Within LDA, Pd2Si (space group P63/mmc) (P = 20 GPa) is found to have a calculated bandgap energy of 0.00 eV. Experiment gives Pd2Si (P-62m) at ambient pressure a band gap of 0 eV (a metal, no gap). CsKPdSe2 (space group Imm2) was studied in HSE06, where its calculated bandgap energy equals 1.74 eV.